DFT results

RaNb2O6 (P21/c), (010) surface / r2SCAN meta-GGA / surface energy σ: 0.79 J m-2
tetragonal NiRh3 (I4/mmm) / DFT (PBEsol) / density: 11.91 g/cm^3 / energy relative to competing phases: 29 meV atom⁻¹ / density of states at the Fermi energy: 1.58 per eV per atom
monoclinic Nd5Ir2O12 (C2/m) / r2SCAN meta-GGA / density: 7.72 g/cm^3 / energy relative to competing phases: -20 meV atom⁻¹
monoclinic Mg6Ag3Cd (P21/m) / r2SCAN meta-GGA / shear modulus of elasticity: 27 GPa / Young's modulus (Y): 70 GPa
trigonal LaZrSbO6 (P312) / r2SCAN meta-GGA / density: 5.68 g/cm^3 / energy relative to competing phases: 50 meV atom⁻¹ / E_coh per atom: 6.14 eV atom⁻¹
ZrS3 (P21/m), neutral S vacancy / HSE06+D3 / change in total supercell magnetisation on introducing a vacancy: 0.00 Bohr magnetons
Mg6Al7 (R-3m), (10-11) surface / r2SCAN meta-GGA / surface energy σ: 0.83 J m-2
MgWO4 (C2/m), neutral W vacancy, W-rich / r2SCAN meta-GGA / energy of formation: 12.49 eV
monoclinic Hf3ZrN2 (C2/m), single niobium impurity atom / r2SCAN meta-GGA / Nb solution enthalpy: 0.37 eV / heat of solution of niobium at its solubility limit: 0.37 eV / Nb solute misfit volume ΔV: -4.6 Å3
orthorhombic BaMg5Ag2 (Immm) / r2SCAN meta-GGA / ΔH_f: -0.15 eV atom⁻¹
scheelite-type PbWO4 / r2SCAN+rVV10 / net spin moment: 0.00 μ_B/atom
MnBe2Si (I-4m2) / r2SCAN meta-GGA / highest magnetic moment on any atom: 1.92 Bohr magnetons / net magnetization: 0.00 T / absolute spin polarisation at the Fermi level: 0.00 % / energy by which FM order is favored over the best competing order: -101 meV per magnetic atom